First-principles data

aqueous reaction of OH⁻ and N(CH$_3$)$_4$⁺ with Si(NH$_2$)$_2$(OH)-NHSiH$_3$ (a model cluster for Si3N4) that breaks the Si–N bond, 3 further explicit waters, etchant at 1 mol/L, its parts already together, an alternative to the lowest path found, associative path by ωB97M-V/C-PCM//B3LYP-D4 (remark: this method missed its lab check; ωB97M-V's Si-N barriers are far below those from measured etch rates) → maximum Gibbs energy rise from the reactants or any minimum to a later transition state at 25 °C 56.5 kJ/mol
the aqueous oxidation of the Si-Si bond of Si(SiH3)(OH)2-SiH3 (a cluster model of silicon) by H2O2, 3 further explicit waters, etchant at 1 mol/L, an alternative to the lowest path found, multistep oxidation by ωB97M-V/C-PCM//B3LYP-D4 (remark: this method missed its lab check) → maximum Gibbs energy rise from the reactants or any minimum to a later transition state at 25 °C 97.6 kJ/mol
the aqueous cleavage of the W-O bond of WO2(OH)-OWO2OH (a cluster model of WO3) by Cl⁻, 3 further explicit waters, etchant at 1 mol/L, an alternative to the lowest path found, a path on which the metal first binds the new group by ωB97M-V/C-PCM//B3LYP-D4 (remark: this method missed its lab check; the metal has fewer neighbors than in many solids, so may react far more easily than its film; the metal may hold too few waters; ωB97M-V's barriers on metals are below measured ones; forms with a further bridge, which can be much lower, were left out) → maximum Gibbs energy rise from the reactants or any minimum to a later transition state at 25 °C 70.1 kJ/mol
oxidation of the Ge–H bond in the Ge cluster model Ge(GeH$_3$)F$_2$-H by peracetic acid in aqueous solution, 3 further explicit waters, etchant at 1 mol/L, one-step oxidation by PBE0-D3(BJ)/SMD//B3LYP-D4 (remark: this method missed its lab check; B3LYP-D4 and ωB97M-V disagree, so the saddle may be misplaced; ωB97M-V's barriers for Ge and SiGe are far above those from measured etch rates) → maximum Gibbs energy rise from the reactants or any minimum to a later transition state at 25 °C 107.6 kJ/mol, log10 of the Eyring rate constant per bond (s⁻¹) at 25 °C and 1 M etchant -6.1
Si–F bond cleavage in Si(OH)$_3$-F by NH$_3$ in aqueous solution, 3 further explicit waters, etchant at 1 mol/L, associative path by ωB97M-V/SMD//B3LYP-D4 (remark: this method missed its lab check) → maximum Gibbs energy rise from the reactants or any minimum to a later transition state at 25 °C 71.4 kJ/mol, log10 of the Eyring rate constant per bond (s⁻¹) at 25 °C and 1 M etchant 0.3, log_10 of the per-bond second-order Eyring rate constant (M⁻¹ s⁻¹) at 25 °C in the dilute limit 0.3
silicon–bromine bond hydrolysis in SiH$_3$-Br by liquid water, 3 further explicit waters, in pure water, associative path by LC-ωPBE-D3(BJ)/SMD//B3LYP-D4 (remark: this method missed its lab check; rough, as its top isn't a saddle) → maximum Gibbs energy rise from the reactants or any minimum to a later transition state at 25 °C 20.0 kJ/mol, log10 of the Eyring rate constant per bond (s⁻¹) in pure water at 25 °C 9.3
aqueous Si–N bond cleavage by HF$_2$⁻ at a SiF-NH corner site of the Si$_4$(NH)$_6$ cage model of silicon nitride (other corners H-terminated), 3 further explicit waters, etchant at 1 mol/L, associative path by LC-ωPBE-D3(BJ)/SMD//B3LYP-D4 (remark: this method missed its lab check; ωB97M-V's Si-N barriers are far below those from measured etch rates) → maximum Gibbs energy rise from the reactants or any minimum to a later transition state at 25 °C 35.5 kJ/mol, log10 of the Eyring rate constant per bond (s⁻¹) at 25 °C and 1 M etchant 6.6
the aqueous oxidation of the Si-Si bond of Si(SiH3)(OH)F-SiH3 (a cluster model of silicon) by HO2⁻, 3 further explicit waters, etchant at 1 mol/L, multistep oxidation by LC-ωPBE-D3(BJ)/SMD//B3LYP-D4 (remark: this method missed its lab check) → maximum Gibbs energy rise from the reactants or any minimum to a later transition state at 25 °C 44.1 kJ/mol, log10 of the Eyring rate constant per bond (s⁻¹) at 25 °C and 1 M etchant 5.1
breaking of the Ge–F bond of [GeF$_4$-F]⁻(aq) by a water molecule with the aid of HF, 3 further explicit waters, etchant at 1 mol/L, an alternative to the lowest path found, associative path by LC-ωPBE-D3(BJ)/SMD//B3LYP-D4 (remark: this method missed its lab check) → maximum Gibbs energy rise from the reactants or any minimum to a later transition state at 25 °C 73.4 kJ/mol
Si-O cleavage by aqueous OH⁻ etchant in a Si(OH)$_3$-OB(OH)$_2$ cluster model of BSG (borosilicate glass), 3 further explicit waters, etchant at 1 mol/L, associative path by PBE0-D3(BJ)/SMD//B3LYP-D4 (remark: this method missed its lab check) → maximum Gibbs energy rise from the reactants or any minimum to a later transition state at 25 °C 60.1 kJ/mol, log10 of the Eyring rate constant per bond (s⁻¹) at 25 °C and 1 M etchant 2.3
HO$_2$⁻-induced Ga–O scission in Ga(OH)$_2$(H$_2$O)-OGa(OH)$_2$(H$_2$O) (a cluster mimicking Ga$_2$O$_3$) in aqueous medium via a pathway that preserves the reagent's O–O bond, 3 further explicit waters, etchant at 1 mol/L, an alternative to the lowest path found, a path on which the metal first binds the new group by r2SCAN-D4/SMD//B3LYP-D4 (remark: this method missed its lab check; the metal has fewer neighbors than in many solids, so may react far more easily than its film; the metal may hold too few waters; ωB97M-V's barriers on metals are below measured ones; forms with a further bridge, which can be much lower, were left out) → maximum Gibbs energy rise from the reactants or any minimum to a later transition state at 25 °C 35.2 kJ/mol
OH⁻-induced splitting of the Ga–O bond in a water-solvated gallium silicate cluster (Ga(OH)$_2$(H$_2$O)-OSi(OH)$_3$), 3 further explicit waters, etchant at 1 mol/L, hydrolysis by r2SCAN-D4/SMD//B3LYP-D4 (remark: this method missed its lab check; the metal has fewer neighbors than in many solids, so may react far more easily than its film; the metal may hold too few waters; ωB97M-V's barriers on metals are below measured ones; forms with a further bridge, which can be much lower, were left out) → maximum Gibbs energy rise from the reactants or any minimum to a later transition state at 25 °C 49.2 kJ/mol, log10 of the Eyring rate constant per bond (s⁻¹) at 25 °C and 1 M etchant 4.2
the aqueous cleavage of the Ta-O bond of TaO(OH)2-OTaO(OH)2 (a cluster model of Ta2O5) by acid hydrolysis with H3O⁺, 4 further explicit waters, etchant at 1 mol/L, hydrolysis by ωB97M-V/SMD//B3LYP-D4 (remark: this method missed its lab check; the metal has fewer neighbors than in many solids, so may react far more easily than its film; the metal may hold too few waters; ωB97M-V's barriers on metals are below measured ones; forms with a further bridge, which can be much lower, were left out) → maximum Gibbs energy rise from the reactants or any minimum to a later transition state at 25 °C 71.0 kJ/mol, log10 of the Eyring rate constant per bond (s⁻¹) at 25 °C and 1 M etchant 0.4
Ga-O bond-breaking step in the aqueous HCl etching of In, Ga, Zn or Sn oxide (e.g. IGZO or ITO, modeled by the Ga(OH)$_2$(H$_2$O)-OIn(OH)$_2$(H$_2$O) cluster), 3 further explicit waters, etchant at 1 mol/L, its parts already together, a path on which the metal first binds the new group by r2SCAN-D4/SMD//B3LYP-D4 (remark: this method missed its lab check; rough, as its top isn't a saddle; the metal has fewer neighbors than in many solids, so may react far more easily than its film; the metal may hold too few waters; ωB97M-V's barriers on metals are below measured ones; forms with a further bridge, which can be much lower, were left out) → maximum Gibbs energy rise from the reactants or any minimum to a later transition state at 25 °C 29.6 kJ/mol, log₁₀(k$_{TST}$/s⁻¹) per bond (25 °C, [preassociated etchant] = 1 M) 7.6
cleavage of the Ge–Si bond by aqueous OH⁻ in the Ge(OH)$_2$F-SiH$_3$ cluster model of SiGe, 3 further explicit waters, etchant at 1 mol/L, associative path by r2SCAN-D4/SMD//B3LYP-D4 (remark: this method missed its lab check; ωB97M-V's barriers for Ge and SiGe are far above those from measured etch rates) → maximum Gibbs energy rise from the reactants or any minimum to a later transition state at 25 °C 116.3 kJ/mol, log10 of the Eyring rate constant per bond (s⁻¹) at 25 °C and 1 M etchant -7.6
aqueous-phase Ga–P bond scission in the GaP cluster model Ga(OH)$_2$(H$_2$O)-PH$_2$ by CH3COOH, 3 further explicit waters, etchant at 1 mol/L, a path on which the metal first binds the new group by PBE0-D3(BJ)/SMD//B3LYP-D4 (remark: this method missed its lab check; the metal has fewer neighbors than in many solids, so may react far more easily than its film; the metal may hold too few waters; ωB97M-V's barriers on metals are below measured ones) → maximum Gibbs energy rise from the reactants or any minimum to a later transition state at 25 °C 59.9 kJ/mol, log10 of the Eyring rate constant per bond (s⁻¹) at 25 °C and 1 M etchant 2.3
cleavage of the Sc–O bond by aqueous OH⁻ in the ScF$_2$(H$_2$O)-OSc(OH)$_2$(H$_2$O) cluster model of Sc$_2$O$_3$, 3 further explicit waters, etchant at 1 mol/L, hydrolysis by ωB97M-V/SMD//B3LYP-D4 (remark: this method missed its lab check; the metal has fewer neighbors than in many solids, so may react far more easily than its film; the metal may hold too few waters; ωB97M-V's barriers on metals are below measured ones; forms with a further bridge, which can be much lower, were left out) → maximum Gibbs energy rise from the reactants or any minimum to a later transition state at 25 °C 55.1 kJ/mol, log10 of the Eyring rate constant per bond (s⁻¹) at 25 °C and 1 M etchant 3.1
cleavage of the Si–O bond by NH$_3$ in water for the Si(OSiH$_3$)F$_2$-OSiH$_3$ cluster model of SiO$_2$, 3 further explicit waters, etchant at 1 mol/L, associative path by LC-ωPBE-D3(BJ)/SMD//B3LYP-D4 (remark: this method missed its lab check) → largest free energy barrier at 25 °C measured from the reactants or any preceding on- or off-pathway minimum 64.8 kJ/mol, log10 of the Eyring rate constant per bond (s⁻¹) at 25 °C and 1 M etchant 1.4
Si–Si bond cleavage in the SiGe cluster model SiH$_2$(OH)-Si(SiH$_3$)$_2$GeH$_3$ by HF$_2$⁻ in aqueous solution, 3 further explicit waters, etchant at 1 mol/L, associative path by LC-ωPBE-D3(BJ)/SMD//B3LYP-D4 (remark: this method missed its lab check; rough, as its top isn't a saddle) → maximum Gibbs energy rise from the reactants or any minimum to a later transition state at 25 °C 77.8 kJ/mol, log10 of the Eyring rate constant per bond (s⁻¹) at 25 °C and 1 M etchant -0.8
the aqueous cleavage of the W-O bond of WO2(OH)-OWO2OH (a cluster model of WO3) by acetic acid, 3 further explicit waters, etchant at 1 mol/L, an alternative to the lowest path found, a path on which the metal first binds the new group by r2SCAN-D4/SMD//B3LYP-D4 (remark: this method missed its lab check; the metal has fewer neighbors than in many solids, so may react far more easily than its film; the metal may hold too few waters; ωB97M-V's barriers on metals are below measured ones; forms with a further bridge, which can be much lower, were left out) → maximum Gibbs energy rise from the reactants or any minimum to a later transition state at 25 °C 46.9 kJ/mol
the aqueous cleavage of the B-O bond of B(OH)2-OB(OH)2 (a cluster model of B2O3) by H3PO4, 3 further explicit waters, etchant at 1 mol/L, associative path by ωB97M-V/SMD//B3LYP-D4 (remark: this method missed its lab check) → maximum Gibbs energy rise from the reactants or any minimum to a later transition state at 25 °C 45.7 kJ/mol, log10 of the Eyring rate constant per bond (s⁻¹) at 25 °C and 1 M etchant 4.8, log_10 of the per-bond second-order Eyring rate constant (M⁻¹ s⁻¹) at 25 °C in the dilute limit 4.8
HF-induced Si–N scission of Si(NHSiH$_3$)(OSiH$_3$)(OH)-NHSiH$_3$ (SiON cluster model) in water, 3 further explicit waters, etchant at 1 mol/L, associative path by ωB97M-V/SMD//B3LYP-D4 (remark: this method missed its lab check; ωB97M-V's Si-N barriers are far below those from measured etch rates) → maximum Gibbs energy rise from the reactants or any minimum to a later transition state at 25 °C 51.8 kJ/mol, log10 of the Eyring rate constant per bond (s⁻¹) at 25 °C and 1 M etchant 3.7, log_10 of the per-bond second-order Eyring rate constant (M⁻¹ s⁻¹) at 25 °C in the dilute limit 3.7
Si(OH)$_2$F-OSiH$_3$ + 2 HF reaction (aqueous, Si-O cleavage, SiO$_2$ cluster model), 3 further explicit waters, etchant at 1 mol/L, its parts already together, an alternative to the lowest path found, associative path by ωB97M-V/C-PCM//B3LYP-D4 (remark: this method missed its lab check) → maximum Gibbs energy rise from the reactants or any minimum to a later transition state at 25 °C 58.6 kJ/mol
aqueous cleavage of the B-O bond of B(OH)2-OSi(OH)3 (a cluster model of borosilicate glass) by HF with H3PO4, 3 further explicit waters, etchant at 1 mol/L, its parts already together, an alternative to the lowest path found, associative path by PBE0-D3(BJ)/SMD//B3LYP-D4 (remark: this method missed its lab check) → maximum Gibbs energy rise from the reactants or any minimum to a later transition state at 25 °C 60.6 kJ/mol